Computed values

[HSE06] (0001)-oriented MoRu₂ surface (space group P6₃/mmc, no. 194), 13.0 Å slab: calculated band gap = 0.00 eV
[PBEsol] Fe₃AlGe (space group R3̄m, no. 166): formation energy = -0.20 eV per atom
[rVV10] TiS₂ (space group C2/m, no. 12), nanosheet, layer count 3: density of states within about 0.2 eV of the Fermi level = 0.123 states/eV per atom
[r2SCAN+D3(BJ)] PdNb₂Te₆ (space group C2/m, no. 12), nanosheet, layer count 2: density of states within about 0.2 eV of the Fermi level = 0.273 states/eV per atom